Computed values

We ran r2SCAN on HSE06 geometries on a N–Li defect pair (N(O)–Li(Mg)) in rock-salt magnesium monoxide (charge -1, spin 1/2, about C4v symmetry, nucleus: Mg with 5 O at 2.06 to 2.11 Å and 1 N at 2.14 Å, 2.14 Å from the atom with the most spin) and found that its quadrupole coupling eQVzz/h of ²⁵Mg is 2.02 MHz and its net spin on the atom (in its Voronoi cell) is 0.047 electrons.